Simulation summary

According to r2SCAN meta-GGA, V<sub>2</sub>B (I4/mcm) (at 10 GPa) has a volume of 10.1 Å³ per atom.